Computed values

At the r2SCAN level, a (11-2)-oriented monoclinic CaTiF5 surface (C2/c, No. 15) shows a surface energy of 0.5 J/m2.

According to r2SCAN, a (100)-oriented tetragonal lithium scandium oxide surface (I4_1/amd, No. 141) has a surface energy of 1.1 J/m2.

At the r2SCAN level, a (10-1)-oriented triclinic Ba8Sr7Bi8In8ZrO48 surface (P1, No. 1) (remark: may be polar) shows a surface energy of 1.0 J/m2.

At the r2SCAN+rVV10 level, a (11-2)-oriented monoclinic Sr2SiS4 surface (P2_1/m, No. 11) shows a surface energy of 0.6 J/m2.